When Sn_Se in free-standing monolayer 1T-PtSe2 is calculated with hybrid DFT (HSE06) (remark: such sites, shapes and spins missed their lab check), the distance from the Sn atom to its nearest neighbour, Pt (charge -2) is 2.69 Å and the Bader charge of the Sn atom (charge -2) is 0.78 e.